Computed values

Compound, Space group, Functional, Result
W3Mn20C6, R-3m, r²SCAN, bulk modulus B_0 144 GPa
thallium strontium fluoride TlSrF5, "C2/c, monoclinic", r²SCAN, modulus of rigidity (G) 33 GPa; Young's modulus of elasticity 88 GPa